Calculated properties

Q: What does RPBE give for interstitial W in CoSi2 in Fm-3m (remark: not checked against measurements)?
A: The relative formation energy of W (most stable site = 0) under extreme Co-rich conditions, at which a native defect forms at no energy cost is 0.15 eV, the relative formation energy of W (most stable site = 0) under extreme Si-rich conditions, at which a native defect forms at no energy cost is 0.00 eV and the relative formation energy of W (most stable site = 0) at chemical potentials midway between the two limits is 0.00 eV.

Q: What does CCSD(T)//ωB97X-D3(BJ) give for the gas-phase electron-impact dissociative ionization e + TaCl(OH) → TaCl⁺ + OH + 2e (remark: not checked against measurements; a ground state's spin is unsure)?
A: The 0 K thermochemical limit for the reaction is 13.11 eV.